DFT results

[PBEsol on HSE06 geometries] wurtzite gallium nitride (P63mc, No. 186), complex formed by a substitutional Fe impurity at the Ga site and a N monovacancy, charge +2, spin 2, about Cs symmetry, nucleus: Ga with 3 N at 1.87 to 1.88 Å, 3.66 Å from the atom with the most spin (remark: the isotropic part lacks core polarization): A_iso(⁶⁹Ga) = 1.22 MHz, Ga-69 dipolar hyperfine constant A_dip (A∥ = A_iso + 2A_dip) = -1.36 MHz